DFT results

## bare Si0.5Ge0.5(100), with buckled dimers (p(2×2)), etch step (*GeI)(*Si)2SiI → (*Si)2SiI2 + *Ge (I moving from its neighbour; once the site has reacted with 1 I2), 1.22 nm² cell
r²SCAN+rVV10 results
remark: its k-points omit Γ, so the gap may be too wide; one random arrangement of the alloy
highest occupied level of the slab (before the step, relative to vacuum): -5.53 eV
lowest unoccupied level of the slab (before the step, relative to vacuum): -4.85 eV

## (2×1)-reconstructed Ge(100) surface with each dimer atom capped by a single H, etch step (*Ge)2(*GeH)Ge• + CH3F(g) → (*Ge)2(*GeH)GeF + CH3(g) (the dangling bond taking F from CH3F), 1.28 nm² supercell
r²SCAN+rVV10 results
remark: its k-points omit Γ, so the gap may be too wide
highest occupied level of the slab (before the step, relative to vacuum): -4.93 eV
lowest unoccupied level of the slab (before the step, relative to vacuum): -4.18 eV
highest occupied level of the slab (after the step, with any gaseous product gone, relative to vacuum): -5.22 eV

## hydroxylated α-Al$_{2}$O$_{3}$(0001), with 15.3 bridging OH per nm², reaction O-H* + O-La(OH)2* → (O)2La(OH)* + H2O (condensation; following O-H* + LaCp3 → O-La(C5H5)2* + CpH and then O-La(C5H5)2* + H2O → O-La(C5H5)(OH)* + CpH and then O-La(C5H5)(OH)* + H2O → O-La(OH)2* + CpH; the grafted La is bonded to one O and two OH of the surface), 1.37 nm² surface cell
r²SCAN+rVV10 results
highest occupied level of the slab (after the step, with any gaseous product gone, relative to vacuum): -5.17 eV
lowest unoccupied level of the slab (after the step, with any gaseous product gone, relative to vacuum): -0.85 eV
change in the cell's outward dipole (after the step, with any gaseous product gone, from the surface before the step): 0.10 e Å

## bare α-quartz SiO$_{2}$(0001), dangling bonds closed as Si–O–Si bridges, etch step (*O)3SiF + HF(g) → (*O)2SiF2 + *OH (HF breaking the Si-O back bond; once the site has reacted with 1 HF), 1.44 nm² supercell
r²SCAN+rVV10 results
remark: one edge is a state of the slab's back
highest occupied level of the slab (before the step, relative to vacuum): -8.63 eV
lowest unoccupied level of the slab (before the step, relative to vacuum): -2.39 eV

## β-Si$_{3}$N$_{4}$(0001) surface with 6.0 NH$_{2}$/nm² and 6.0 NH/nm², reaction N-H* + N-ZnEt* → (N)2Zn* + C2H6 (later ligand exchange; following N-H* + ZnEt2 → N-ZnEt* + C2H6; the grafted Zn is bonded to one N and one NH2 of the surface), 1.50 nm² surface cell
r²SCAN+rVV10 results
highest occupied level of the slab (before the step, relative to vacuum): -4.45 eV
lowest unoccupied level of the slab (before the step, relative to vacuum): -0.74 eV
change in the cell's outward dipole (at the transition state, from the surface before the step): 0.16 e Å

## H-terminated Si(110) (one H per surface Si atom), etch step (*Si)(*SiH)2SiBr + HBr(g) → (*SiH)2SiBr2 + *SiH (HBr breaking the Si-Si back bond), 1.25 nm² supercell
r²SCAN+rVV10 results
remark: its k-points omit Γ, so the gap may be too wide
highest occupied level of the slab (before the step, relative to vacuum): -5.47 eV
lowest unoccupied level of the slab (before the step, relative to vacuum): -3.39 eV